Relaxed structures from a DFT study of interstitial Au in Ga3AlP4 (P-43m)

They can include metastable forms and reference structures, such as a clean host or a free molecule. Learned potentials proposed many of the starting structures, and made any amorphous part.

A periodic cell (Al6AuGa18P24, charge -1), relaxed in r2SCAN with forces of up to 0.10 eV/Å left:
49
Lattice="-5.4595 -5.4595 5.4595 -5.4595 5.4595 5.4595 -5.4595 0 -10.9189" pbc="T T T"
P -6.865 1.289 -6.841
Ga -8.163 -2.836 -5.588
Al -5.373 -0.003 -5.55
Al -10.879 -0.017 -5.456
Ga -8.139 2.744 -5.484
P -6.51 -1.664 -4.418
P -9.519 -4.156 -4.157
P -9.571 1.453 -4.178
P -12.245 -1.426 -4.128
P -4.083 1.289 -4.056
Ga -10.952 -2.884 -2.775
Au -8.044 -1.146 -2.814
Ga -10.982 2.788 -2.817
Ga -2.715 -0.032 -2.695
Ga -9.05 0.951 -1.886
P -12.297 1.301 -1.504
P -4.085 -1.397 -1.37
P -9.484 4.082 -1.436
P -6.746 1.45 -1.347
P -9.676 -1.669 -1.244
Al -10.8 0.09 -0.118
Ga -8.15 -2.884 0.034
Al -5.467 -0.014 -0.04
Ga -8.112 2.776 0.064
P -6.791 -1.427 1.322
P -12.192 -1.334 1.272
P -1.411 -1.316 1.302
P -4.102 1.345 1.333
P -9.427 1.296 1.389
P -6.77 4.137 1.411
Ga -5.431 -2.767 2.69
Ga -10.892 -2.712 2.683
Ga -8.102 -0.069 2.728
Ga -13.583 -0.043 2.66
Ga -2.776 -0.024 2.705
Ga -10.807 2.622 2.701
Ga -5.435 2.711 2.719
P -6.797 -4.112 4.068
P -9.5 -1.395 4.075
P -4.1 -1.401 4.07
P -12.229 1.299 4.061
P -6.781 1.333 4.084
Ga -8.16 -2.769 5.436
Al -10.872 -0.037 5.432
Ga -8.168 2.709 5.424
P -9.521 1.34 6.778
Ga -8.181 -0.066 8.102
P -9.521 -1.385 9.508
Al -10.894 -0.03 10.866

A periodic cell (Al6AuGa18P24, atomic moments summing to 0.5 μB), relaxed in r2SCAN with forces of up to 0.13 eV/Å left:
49
Lattice="-5.4595 -5.4595 5.4595 -5.4595 5.4595 5.4595 -5.4595 0 -10.9189" pbc="T T T"
Ga -8.166 0.005 -8.189
P -9.544 -1.337 -6.829
P -6.807 1.354 -6.811
Al -10.903 -5.422 -5.459
Al -10.903 0.012 -5.454
Ga -8.176 2.693 -5.454
Ga -8.166 -2.648 -5.443
Al -5.435 0.013 -5.441
P -12.278 -1.329 -4.087
P -6.793 -1.334 -4.062
P -9.535 1.355 -4.085
P -9.633 -3.962 -3.976
Ga -10.819 2.857 -2.821
Ga -5.428 -2.707 -2.711
Ga -8.179 0.005 -2.706
Ga -2.681 -0.01 -2.717
Ga -10.986 -2.597 -2.607
Ga -5.37 2.629 -2.63
P -12.167 1.491 -1.453
P -4.064 -1.355 -1.36
P -9.521 4.133 -1.352
P -6.782 -4.059 -1.34
P -9.53 -1.322 -1.301
P -6.821 1.339 -1.319
Ga -8.17 -2.724 0.026
Al -10.909 0.034 0.031
Al -5.442 -0.022 0.011
Au -13.66 0.061 -0.008
Ga -8.189 2.73 0.001
P -1.355 -1.327 1.331
P -4.065 1.338 1.342
P -6.816 4.083 1.348
P -9.503 -4.117 1.381
P -6.817 -1.355 1.382
P -9.545 1.387 1.389
P -12.188 -1.454 1.46
Ga -5.522 2.624 2.65
Ga -5.454 -2.705 2.741
Ga -8.203 -0.01 2.737
Ga -13.61 0.04 2.78
P -4.165 4.009 4.012
P -6.802 -4.072 4.095
P -9.529 -1.375 4.132
P -6.843 1.338 4.105
Ga -8.159 -2.729 5.482
Al -10.901 0.003 5.472
Ga -8.173 2.736 5.456
P -9.564 1.406 6.823
Ga -8.189 0.041 8.149

A periodic cell (Al6AuGa18P24, charge +2, atomic moments summing to 0.5 μB), relaxed in r2SCAN with forces of up to 0.18 eV/Å left:
49
Lattice="-5.4595 -5.4595 5.4595 -5.4595 5.4595 5.4595 -5.4595 0 -10.9189" pbc="T T T"
P -6.854 1.353 -6.827
Ga -8.003 -2.431 -5.692
Al -5.445 0.061 -5.458
Ga -8.214 2.7 -5.48
P -6.766 -1.318 -4.085
P -9.544 1.354 -4.101
P -9.931 -4.125 -4.03
Ga -10.843 2.799 -2.815
Ga -8.164 0.026 -2.744
Ga -2.737 -0.022 -2.749
Ga -11.013 -2.61 -2.615
Ga -5.348 2.682 -2.642
P -12.197 1.33 -1.47
P -9.476 -1.379 -1.381
P -4.097 -1.366 -1.376
P -6.815 1.368 -1.365
P -9.574 4.059 -1.307
Al -0.142 -0.066 -0.076
Ga -8.155 -2.731 0.028
Al -10.769 -0.016 -0.018
Al -5.45 -0.007 -0.006
Ga -8.151 2.699 0.039
Au -13.329 0.68 0.656
P -12.197 -1.464 1.336
P -4.102 1.379 1.342
P -9.526 -4.087 1.357
P -6.809 -1.357 1.364
P -9.516 1.355 1.389
P -6.815 4.092 1.369
Ga -5.476 -2.748 2.704
Ga -8.152 -0.009 2.743
Ga -2.746 0.029 2.676
Ga -10.887 2.719 2.72
Ga -5.463 2.716 2.723
Ga -13.451 -0.199 3.02
P -6.862 -4.086 4.048
P -4.147 -1.32 4.043
P -9.515 -1.345 4.119
P -6.818 1.369 4.097
P -4.104 4.095 4.09
P -12.214 1.385 4.152
Ga -8.216 2.702 5.431
Ga -8.183 -2.744 5.455
Al -10.883 -0.018 5.499
Al -5.479 0.018 5.471
P -6.839 -1.36 6.81
P -9.555 1.374 6.828
P -6.882 4.055 6.822
Ga -8.221 -0.012 8.143

A periodic cell (Al6AuGa18P24, charge +2, atomic moments summing to 0.6 μB), relaxed in r2SCAN with forces of up to 0.14 eV/Å left:
49
Lattice="-5.4595 -5.4595 5.4595 -5.4595 5.4595 5.4595 -5.4595 0 -10.9189" pbc="T T T"
P -6.859 1.345 -6.864
Ga -8.226 -2.813 -5.625
Al -5.364 0.083 -5.581
Ga -8.175 2.758 -5.524
P -6.554 -1.605 -4.465
P -9.617 1.436 -4.179
P -9.55 -4.095 -4.144
P -4.111 1.328 -4.053
Ga -10.992 -2.773 -2.804
Ga -10.96 2.787 -2.771
Ga -2.696 -0.009 -2.716
Ga -8.463 0.392 -2.532
Au -7.627 -1.918 -2.446
P -12.275 1.321 -1.48
P -9.523 4.092 -1.427
P -9.694 -1.445 -1.291
P -4.043 -1.362 -1.343
P -6.798 1.445 -1.339
Al -5.46 -0.009 -0.017
Al -10.971 0.083 0.014
Ga -8.157 2.823 0.004
Ga -8.194 -2.771 0.136
P -12.275 -1.369 1.315
P -1.371 -1.331 1.336
P -9.459 1.329 1.3
P -4.107 1.366 1.333
P -6.797 -1.371 1.361
P -6.803 4.117 1.381
Ga -10.914 -2.684 2.7
Ga -5.447 -2.75 2.715
Ga -13.645 -0.021 2.658
Ga -8.143 -0.029 2.74
Ga -2.758 -0.008 2.682
Ga -5.453 2.714 2.713
Ga -10.668 2.592 2.802
P -6.817 -4.086 4.073
P -9.548 -1.355 4.071
P -4.102 -1.361 4.051
P -12.273 1.296 4.094
P -6.812 1.363 4.078
Ga -8.202 -2.754 5.419
Al -5.476 -0.031 5.423
Al -10.863 -0.018 5.496
Ga -8.146 2.717 5.467
P -6.841 -1.387 6.767
P -9.53 1.377 6.811
Ga -8.197 -0.048 8.122
P -9.555 -1.365 9.512
Al -10.918 -0.004 10.875

A periodic cell (Al6AuGa18P24, charge +2, atomic moments summing to 0.6 μB), relaxed in r2SCAN with forces of up to 0.13 eV/Å left:
49
Lattice="-5.4595 -5.4595 5.4595 -5.4595 5.4595 5.4595 -5.4595 0 -10.9189" pbc="T T T"
Ga -8.175 -0.02 -8.177
P -6.816 1.335 -6.812
P -9.578 4.025 -6.776
Ga -8.554 -3.004 -5.718
Al -5.352 0.091 -5.459
Al -10.935 -0.023 -5.415
Ga -8.161 2.69 -5.447
P -9.618 -4.191 -4.057
P -12.285 -1.41 -4.084
P -9.532 1.34 -4.096
P -12.302 4.053 -4.058
P -6.571 -1.041 -3.781
Ga -10.872 2.732 -2.766
Ga -10.938 -2.757 -2.716
Ga -2.689 -0.006 -2.716
Ga -5.44 2.702 -2.707
Ga -8.27 0.064 -2.603
P -12.216 1.215 -1.495
P -9.526 -1.441 -1.359
P -4.017 -1.343 -1.287
P -6.8 1.373 -1.316
P -9.528 4.075 -1.34
Ga -8.135 -2.74 0.023
Al -10.88 -0.138 0.02
Al -5.442 0.002 0.04
Ga -8.132 2.74 0.04
Au -11.669 2.457 0.51
P -9.477 -4.061 1.402
P -12.275 -1.416 1.388
P -6.801 -1.378 1.363
P -9.47 1.31 1.392
P -4.078 1.345 1.402
P -6.798 4.071 1.418
Ga -5.499 -2.771 2.709
Ga -13.615 -0.039 2.731
Ga -8.144 -0.104 2.807
Ga -5.463 2.675 2.759
Ga -10.769 2.623 2.967
P -6.812 -4.115 4.118
P -9.554 -1.41 4.133
P -4.156 -1.356 4.054
P -12.278 1.306 4.141
P -6.823 1.327 4.125
Ga -8.19 -2.776 5.478
Al -10.912 -0.055 5.495
Ga -8.16 2.669 5.509
Al -5.508 5.387 5.472
P -9.568 1.338 6.839
Ga -8.313 -0.143 8.143

A periodic cell (Al6AuGa18P24, charge +2, atomic moments summing to 0.5 μB), relaxed in r2SCAN with forces of up to 0.22 eV/Å left:
49
Lattice="-5.4595 -5.4595 5.4595 -5.4595 5.4595 5.4595 -5.4595 0 -10.9189" pbc="T T T"
Ga -8.171 -0.02 -8.178
P -9.533 -1.358 -6.823
P -6.831 1.369 -6.814
P -9.678 4.036 -6.686
Al -10.979 -5.376 -5.391
Ga -8.182 -2.674 -5.395
Al -5.473 0.001 -5.442
Ga -8.166 2.708 -5.392
P -11.937 -1.54 -4.265
P -9.487 -4.13 -4.083
P -6.83 -1.334 -4.054
P -9.558 1.365 -4.059
P -4.116 1.376 -4.095
Ga -2.797 -0.012 -2.753
Ga -5.496 2.719 -2.752
Ga -10.781 -2.818 -2.653
Ga -5.492 -2.725 -2.709
Ga -8.199 0.001 -2.7
Ga -10.911 2.77 -2.74
Ga -13.921 0.405 -2.434
P -4.124 -1.348 -1.356
P -6.86 1.397 -1.369
P -9.575 4.109 -1.356
P -6.839 -4.091 -1.344
P -9.538 -1.359 -1.33
P -12.241 1.436 -1.301
Ga -8.195 -2.738 0.021
Al -10.925 -0.022 0.023
Al -5.547 -0.006 -0.041
Ga -8.24 2.731 -0.01
P -12.291 -1.365 1.378
P -1.37 -1.355 1.367
P -6.88 -1.324 1.371
P -4.15 1.299 1.376
P -9.605 1.395 1.36
P -6.887 4.104 1.356
Ga -5.512 -2.621 2.731
Ga -8.264 0.019 2.697
Ga -5.667 2.701 2.749
Ga -13.627 -0.03 2.765
P -6.809 -4.108 4.034
P -9.626 -1.337 4.059
P -6.922 1.336 4.124
Ga -8.343 -2.876 5.201
Al -5.383 0.098 5.374
Al -10.957 0.007 5.483
Ga -8.214 2.783 5.47
P -9.642 1.466 6.821
Au -8.557 -1.914 7.579

A periodic cell (Al6AuGa18P24, charge +1), relaxed in r2SCAN:
49
Lattice="-5.4595 -5.4595 5.4595 -5.4595 5.4595 5.4595 -5.4595 0 -10.9189" pbc="T T T"
Ga -8.111 -0.043 -8.183
P -9.525 -1.357 -6.839
P -6.794 1.37 -6.842
Ga -8.184 -2.749 -5.489
Al -5.455 -0.018 -5.494
Ga -8.141 2.735 -5.466
Al -10.848 -0.001 -5.437
P -9.558 -4.095 -4.127
P -6.822 -1.377 -4.15
P -12.249 -1.328 -4.086
P -9.499 1.374 -4.108
P -12.22 4.074 -4.089
Ga -8.164 -0.033 -2.781
Ga -10.899 -2.728 -2.749
Ga -13.606 0.004 -2.714
Ga -10.865 2.709 -2.737
Ga -2.983 0.377 -2.561
P -6.845 -4.09 -1.402
P -14.963 -1.368 -1.371
P -9.542 -1.348 -1.4
P -6.807 1.331 -1.445
P -12.258 1.38 -1.381
P -9.533 4.096 -1.385
P -4.279 -1.391 -1.264
Ga -8.166 -2.69 -0.054
Ga -8.165 2.68 -0.105
Al -10.899 0.014 -0.023
Al -5.508 0.087 0.058
P -6.557 3.904 1.097
P -9.613 -4.004 1.285
P -6.829 -1.354 1.35
P -12.277 -1.326 1.345
P -3.947 1.292 1.316
P -9.529 1.377 1.34
Ga -10.949 -2.671 2.715
Ga -5.445 -2.676 2.71
Ga -13.664 0.003 2.698
Ga -8.19 -0.016 2.709
Ga -5.212 2.637 2.673
Ga -10.968 2.713 2.675
Au -7.648 3.566 3.129
P -6.793 -4.001 4.121
P -9.545 -1.348 4.079
P -6.775 1.307 4.085
Al -10.875 0.085 5.397
Ga -8.155 -2.646 5.474
Ga -8.171 2.687 5.589
P -9.56 1.348 6.866
Al -10.912 -0.011 10.887

A periodic cell (Al6AuGa18P24, charge +1), relaxed in r2SCAN:
49
Lattice="-5.4595 -5.4595 5.4595 -5.4595 5.4595 5.4595 -5.4595 0 -10.9189" pbc="T T T"
Ga -8.149 -0.058 -8.205
P -9.519 -1.404 -6.827
P -6.795 1.319 -6.831
Ga -8.206 -2.805 -5.473
Al -10.894 -0.047 -5.482
Ga -8.198 2.694 -5.504
Al -10.899 5.388 -5.469
Al -5.501 -0.114 -5.447
P -9.548 -4.167 -4.114
P -6.846 -1.48 -4.103
P -9.541 1.346 -4.134
P -12.258 4.033 -4.11
P -4.307 1.024 -3.784
Ga -10.922 -2.79 -2.805
Ga -8.077 0.062 -2.836
Ga -2.597 -0.096 -2.675
Ga -10.898 2.685 -2.741
Ga -5.536 2.67 -2.531
P -9.554 -1.288 -1.566
P -4.038 -1.435 -1.354
P -12.294 1.333 -1.396
P -9.549 4.047 -1.356
P -6.873 1.301 -1.261
Ga -7.752 -2.56 -0.28
Al -10.935 0.029 -0.026
Al -5.353 -0.013 -0.004
Ga -8.212 2.702 0.036
Au -10.038 -2.474 0.461
P -6.779 4.03 1.349
P -12.316 -1.411 1.37
P -6.691 -1.363 1.381
P -9.533 1.312 1.361
P -4.024 1.338 1.357
Ga -5.388 -2.79 2.74
Ga -8.162 -0.052 2.708
Ga -13.68 -0.027 2.748
Ga -10.847 2.697 2.699
Ga -5.422 2.666 2.709
P -12.173 1.257 4.027
P -6.765 -4.13 4.1
P -9.51 -1.411 4.099
P -6.793 1.311 4.069
P -4.082 4.055 4.062
Ga -8.144 -2.775 5.443
Al -10.856 -0.064 5.483
Ga -8.152 2.653 5.457
P -6.809 -1.402 6.79
P -9.518 1.314 6.824
Ga -8.168 -0.06 8.167

A periodic cell (Al6AuGa18P24, atomic moments summing to 0.5 μB), relaxed in r2SCAN with forces of up to 0.14 eV/Å left:
49
Lattice="-5.4595 -5.4595 5.4595 -5.4595 5.4595 5.4595 -5.4595 0 -10.9189" pbc="T T T"
P -6.868 1.301 -6.84
Ga -8.155 -2.851 -5.599
Al -10.887 -0.033 -5.457
Al -5.379 0.021 -5.545
Ga -8.144 2.756 -5.492
P -6.474 -1.688 -4.446
P -9.622 1.495 -4.171
P -9.528 -4.144 -4.147
P -4.082 1.301 -4.058
Au -8.065 -1.329 -2.873
Ga -10.975 -2.855 -2.777
Ga -10.995 2.825 -2.793
Ga -2.717 -0.025 -2.688
Ga -8.852 0.826 -2.068
P -12.264 1.29 -1.508
P -4.089 -1.402 -1.377
P -9.493 4.095 -1.425
P -6.744 1.494 -1.301
P -9.693 -1.617 -1.228
Al -10.855 0.066 -0.063
Al -5.464 -0.028 -0.03
Ga -8.143 -2.854 0.052
Ga -8.123 2.82 0.073
P -6.781 -1.426 1.336
P -12.218 -1.341 1.298
P -1.42 -1.312 1.312
P -9.41 1.289 1.348
P -4.107 1.35 1.334
P -6.776 4.147 1.418
Ga -5.426 -2.774 2.703
Ga -10.884 -2.702 2.681
Ga -8.1 -0.07 2.722
Ga -13.596 -0.028 2.673
Ga -2.782 -0.016 2.707
Ga -10.785 2.606 2.693
Ga -5.443 2.71 2.72
P -6.803 -4.109 4.075
P -9.508 -1.385 4.073
P -4.087 -1.405 4.078
P -12.234 1.314 4.066
P -6.785 1.333 4.087
Ga -8.172 -2.77 5.431
Al -10.875 -0.028 5.44
Ga -8.172 2.705 5.432
Al -5.443 5.432 5.414
P -6.799 -1.425 6.783
P -9.518 1.339 6.791
Ga -8.174 -0.07 8.105
P -9.527 -1.381 9.51

A periodic cell (Al6AuGa18P24, atomic moments summing to 0.5 μB), relaxed in r2SCAN with forces of up to 0.17 eV/Å left:
49
Lattice="-5.4595 -5.4595 5.4595 -5.4595 5.4595 5.4595 -5.4595 0 -10.9189" pbc="T T T"
P -6.859 1.303 -6.896
Ga -8.228 -2.748 -5.511
Al -5.496 -0.008 -5.516
Ga -8.187 2.608 -5.466
P -6.876 -1.351 -4.176
P -9.6 -4.063 -4.107
P -9.591 1.294 -4.122
P -4.223 1.433 -4.145
Ga -5.511 -2.696 -2.836
Ga -8.225 -0.04 -2.758
Ga -2.894 0.077 -2.797
Ga -10.914 2.708 -2.799
Ga -5.553 2.759 -2.758
Ga -10.958 -2.745 -2.73
P -6.874 -4.016 -1.491
P -9.606 -1.371 -1.39
P -4.147 -1.381 -1.444
P -6.862 1.334 -1.407
P -12.267 1.4 -1.405
P -9.613 4.088 -1.444
P -14.841 -1.213 -1.221
Ga -8.245 -2.742 -0.051
Ga -8.296 2.655 -0.112
Al -5.519 -0.06 -0.049
Al -10.969 -0.017 -0.032
P -7.194 4.362 1.007
P -12.351 -1.366 1.329
P -6.878 -1.406 1.326
P -4.042 1.194 1.266
P -9.609 1.342 1.325
Au -5.481 4.091 2.483
Ga -2.688 -0.141 2.644
Ga -5.507 -2.764 2.687
Ga -8.277 -0.073 2.667
Ga -13.698 0.007 2.683
Ga -4.904 1.886 3.325
P -4.134 -1.409 4.04
P -6.897 -4.1 4.051
P -9.639 -1.389 4.076
P -6.97 1.198 4.129
Al -11.006 0.078 5.322
Ga -8.244 -2.736 5.441
Ga -8.234 2.721 5.385
Al -5.494 -5.411 5.454
Al -5.513 -0.087 5.454
P -6.793 4.011 6.726
P -6.869 -1.418 6.833
P -9.597 1.361 6.761
Ga -8.138 0.062 8.139

A periodic cell (Al6AuGa18P24, charge -1), relaxed in r2SCAN with forces of up to 0.13 eV/Å left:
49
Lattice="-5.4595 -5.4595 5.4595 -5.4595 5.4595 5.4595 -5.4595 0 -10.9189" pbc="T T T"
Ga -8.142 0.007 -8.221
P -6.776 1.342 -6.837
Ga -8.184 -2.789 -5.546
Al -5.388 -0.045 -5.462
Ga -8.157 2.702 -5.496
P -6.833 -1.457 -4.207
P -9.531 1.332 -4.162
P -9.52 -4.118 -4.136
P -12.249 -1.372 -4.106
Ga -8.152 -0.091 -2.86
Ga -10.887 -2.767 -2.761
Ga -10.923 2.697 -2.821
Ga -5.493 -2.752 -2.725
Ga -2.64 0.122 -2.639
P -6.566 1.12 -1.646
P -9.568 4.079 -1.514
P -14.978 -1.386 -1.382
P -9.52 -1.39 -1.428
P -4.033 -1.404 -1.371
P -12.259 1.332 -1.427
Au -8.381 2.054 -0.588
Al -10.903 -0.048 -0.054
Ga -8.147 -2.714 -0.048
Al -16.34 -0.011 -0.021
Al -5.388 -0.045 -0.032
Ga -9.088 3.775 1.051
P -9.473 -4.047 1.322
P -12.267 -1.393 1.321
P -6.787 -1.368 1.327
P -9.598 1.238 1.398
P -4.07 1.361 1.352
P -6.735 4.181 1.459
Ga -10.853 -2.711 2.658
Ga -5.417 -2.72 2.688
Ga -8.169 -0.052 2.72
Ga -13.618 -0.034 2.682
Ga -5.439 2.717 2.728
P -4.05 -1.371 4.04
P -9.543 -1.378 4.104
P -12.286 1.324 4.085
P -6.79 1.322 4.066
P -6.746 -4.008 4.153
Al -5.426 -0.033 5.416
Ga -8.147 2.687 5.422
Ga -8.175 -2.709 5.479
Al -10.912 -0.006 5.457
P -9.521 1.355 6.797
P -6.814 4.085 6.763
Ga -8.169 -0.021 8.158

A periodic cell (Al6AuGa18P24, charge -1), relaxed in r2SCAN with forces of up to 0.14 eV/Å left:
49
Lattice="-5.4595 -5.4595 5.4595 -5.4595 5.4595 5.4595 -5.4595 0 -10.9189" pbc="T T T"
Ga -6.362 -1.748 -7.345
P -6.796 1.408 -6.878
Ga -8.186 -2.623 -5.471
Al -5.446 0.01 -5.474
Ga -8.121 2.791 -5.512
P -9.254 1.12 -4.369
P -9.539 -4.072 -4.115
P -6.726 -1.418 -4.065
Ga -10.896 -2.715 -2.763
Ga -8.079 -0.083 -2.742
Ga -2.74 0.016 -2.74
Au -10.722 1.6 -2.68
Ga -5.449 2.714 -2.708
P -9.519 -1.382 -1.382
P -4.081 -1.369 -1.373
P -6.812 1.356 -1.364
P -9.458 4.169 -1.348
P -12.469 1.141 -1.199
Ga -8.182 -2.747 -0.009
Al -10.892 -0.064 0.021
Al -5.452 0.005 -0.017
Ga -8.178 2.736 -0.018
P -6.813 -1.368 1.334
P -1.437 -1.252 1.287
P -9.522 1.35 1.343
P -4.158 1.444 1.321
P -9.559 -4.075 1.374
P -12.256 -1.387 1.399
P -6.838 4.109 1.358
Ga -5.474 -2.757 2.676
Ga -13.625 0.025 2.703
Ga -8.174 -0.009 2.708
Ga -2.815 0.099 2.674
Ga -10.861 2.685 2.74
Ga -5.512 2.742 2.726
P -4.14 -1.377 4.007
P -6.822 -4.088 4.064
P -9.547 -1.355 4.077
P -12.256 1.366 4.09
P -6.844 1.366 4.085
P -4.154 4.064 4.105
Ga -8.179 -2.719 5.426
Al -10.917 -0.008 5.447
Al -5.453 -0.032 5.395
Al -5.458 -5.428 5.459
Ga -8.188 2.736 5.464
P -6.822 -1.367 6.792
P -9.551 1.345 6.804
Ga -8.256 -0.086 8.17

A periodic cell (Al6AuGa18P24, charge +1), relaxed in r2SCAN:
49
Lattice="-5.4595 -5.4595 5.4595 -5.4595 5.4595 5.4595 -5.4595 0 -10.9189" pbc="T T T"
P -6.811 1.377 -6.863
P -9.532 4.071 -6.836
Ga -8.24 -2.605 -5.684
Al -5.438 0.038 -5.498
Ga -8.188 2.695 -5.478
P -9.81 -3.873 -4.37
P -6.822 -1.302 -4.122
P -4.067 1.333 -4.101
P -9.553 1.364 -4.109
Au -7.827 -3.562 -3.205
Ga -11.002 -2.638 -2.763
Ga -10.934 2.699 -2.768
Ga -8.199 0.032 -2.721
Ga -2.69 0.006 -2.744
Ga -5.403 2.666 -2.723
P -9.564 -1.354 -1.366
P -12.287 1.374 -1.376
P -6.812 1.361 -1.362
P -4.048 -1.319 -1.339
P -9.6 3.994 -1.298
Al -10.931 0.019 0.018
Al -5.453 0.013 0.006
Ga -8.16 2.678 0.046
Ga -8.2 -2.698 0.053
P -12.217 -1.467 1.345
P -4.083 1.399 1.323
P -6.824 -1.336 1.37
P -9.537 1.341 1.388
P -6.806 4.069 1.377
Ga -5.472 -2.718 2.711
Ga -8.168 0.002 2.75
Ga -2.714 0.057 2.656
Ga -5.441 2.71 2.729
Ga -10.781 2.781 2.742
Ga -13.441 -0.392 2.987
P -4.134 -1.242 3.978
P -6.814 -4.093 4.072
P -9.523 -1.388 4.071
P -6.827 1.383 4.092
P -12.134 1.388 4.29
Ga -8.165 -2.726 5.436
Al -5.474 0.026 5.448
Al -5.488 5.382 5.396
Al -10.808 -0.096 5.533
Ga -8.187 2.718 5.464
P -6.878 -1.294 6.798
P -9.548 1.379 6.847
P -6.828 4.084 6.818
Ga -8.208 0.023 8.199

A periodic cell (Al6AuGa18P24, charge +1), relaxed in r2SCAN with forces of up to 0.12 eV/Å left:
49
Lattice="-5.4595 -5.4595 5.4595 -5.4595 5.4595 5.4595 -5.4595 0 -10.9189" pbc="T T T"
P -6.871 1.347 -6.841
Ga -8.163 -2.828 -5.631
Al -10.902 -0.025 -5.47
Al -5.402 0.091 -5.524
Ga -8.171 2.776 -5.497
P -6.44 -1.674 -4.47
P -9.544 -4.109 -4.131
P -4.081 1.35 -4.063
P -9.621 1.476 -4.148
Ga -10.996 -2.776 -2.759
Au -8.047 -1.867 -2.844
Ga -2.713 -0.013 -2.716
Ga -10.969 2.811 -2.743
Ga -8.436 0.453 -2.49
P -12.266 1.289 -1.493
P -4.073 -1.379 -1.375
P -9.532 4.108 -1.383
P -6.767 1.469 -1.308
P -9.726 -1.447 -1.206
Al -5.444 -0.021 -0.015
Al -10.966 0.094 0.047
Ga -8.171 2.799 0.044
Ga -8.162 -2.761 0.073
P -1.386 -1.333 1.333
P -9.421 1.283 1.347
P -4.098 1.364 1.34
P -12.276 -1.352 1.353
P -6.765 -1.397 1.356
P -6.8 4.123 1.384
Ga -5.422 -2.768 2.713
Ga -10.884 -2.685 2.702
Ga -8.102 -0.058 2.73
Ga -13.636 -0.013 2.712
Ga -2.758 -0.01 2.699
Ga -10.741 2.623 2.706
Ga -5.451 2.719 2.717
P -6.814 -4.097 4.07
P -9.522 -1.361 4.079
P -4.084 -1.379 4.073
P -12.254 1.352 4.083
P -6.791 1.351 4.088
Ga -8.186 -2.76 5.423
Ga -8.168 2.714 5.443
Al -10.886 -0.011 5.455
P -6.817 -1.403 6.77
P -9.523 1.352 6.798
Ga -8.18 -0.059 8.107
P -9.544 -1.361 9.515
Al -10.92 -0.009 10.879

A periodic cell (Al12AuGa36P48, charge +1), relaxed in r2SCAN:
97
Lattice="5.4595 10.9189 5.4595 5.4595 5.4595 -10.9189 -5.4595 10.9189 -5.4595" pbc="T T T"
P 1.147 17.825 -14.931
Ga 2.657 16.353 -13.433
P 4.09 12.276 -12.268
P 4.106 23.227 -12.265
P 1.304 14.945 -12.246
P 4.095 17.755 -12.236
Ga 2.727 8.19 -10.917
Al -0.005 10.925 -10.92
Al 5.452 10.932 -10.9
Ga 2.736 13.633 -10.902
Al -0.007 16.395 -10.911
Al 5.468 16.384 -10.883
Ga 2.727 19.127 -10.879
P 4.08 9.577 -9.555
P -1.372 15.035 -9.559
P 4.085 15.016 -9.553
P 1.362 17.746 -9.55
P 6.81 23.184 -9.565
P 1.351 12.299 -9.549
P 6.822 17.761 -9.54
P 4.094 20.485 -9.535
Ga 2.726 5.471 -8.188
Ga 2.728 10.941 -8.199
Ga 8.192 10.964 -8.161
Ga 5.453 13.647 -8.193
Ga 0.079 13.762 -8.217
Ga 2.746 16.399 -8.186
Ga 8.175 16.374 -8.192
Ga 5.464 19.123 -8.174
Ga 2.718 21.842 -8.182
Ga 5.426 24.538 -8.22
Ga 5.385 8.321 -8.059
P -1.269 12.282 -6.968
P 1.417 9.491 -6.891
P 4.081 6.832 -6.801
P 6.845 9.605 -6.775
P 4.095 12.285 -6.823
P 6.814 15.007 -6.833
P 1.398 15.056 -6.794
P 9.532 17.744 -6.836
P 4.105 17.75 -6.823
P 1.359 20.466 -6.833
P 6.834 20.491 -6.815
P 4.084 23.202 -6.82
Ga 2.729 2.733 -5.461
Al 0.157 10.847 -5.523
Ga 2.751 13.651 -5.455
Ga 8.174 13.651 -5.455
Ga -2.809 13.889 -5.486
Al 5.459 16.37 -5.468
Al 10.864 16.385 -5.455
Ga 2.728 19.103 -5.472
Ga 2.727 8.181 -5.438
Al 5.453 10.946 -5.427
Al 0.013 16.415 -5.45
Au -2.226 11.539 -4.876
P 1.349 6.831 -4.093
P -1.284 9.425 -4.09
P 4.089 9.558 -4.093
P 1.378 12.28 -4.108
P 6.818 12.302 -4.079
P 4.099 15.016 -4.095
P 9.53 15.011 -4.094
P -1.365 15.069 -4.08
P 6.824 17.734 -4.113
P 1.366 17.768 -4.082
P 4.095 20.459 -4.12
Ga -0.02 13.628 -2.751
Ga 5.445 19.081 -2.759
Ga 2.735 21.832 -2.789
Ga 2.739 5.49 -2.749
Ga 5.451 8.189 -2.73
Ga 2.746 10.932 -2.726
Ga 5.465 13.666 -2.718
Ga 2.721 16.367 -2.743
Ga 0.01 19.131 -2.709
Ga 0.079 8.156 -2.622
P 1.301 4.148 -1.443
P 4.091 6.83 -1.358
P 4.101 12.296 -1.364
P 1.347 14.998 -1.389
P 6.83 15.031 -1.354
P 4.094 17.721 -1.386
P 1.392 9.587 -1.33
P 1.388 20.505 -1.342
Ga 2.747 8.198 0.02
Al 5.452 10.91 -0.014
Ga 2.717 13.645 -0.009
Al -0.01 16.36 -0.01
Al 5.449 16.375 0.002
Ga 2.734 19.056 -0.01
P 6.811 12.282 1.339
P 1.369 6.833 1.363
P 4.104 9.563 1.378
P 4.08 15.011 1.356
Ga 5.43 13.619 2.699
Ga 2.73 16.379 2.725
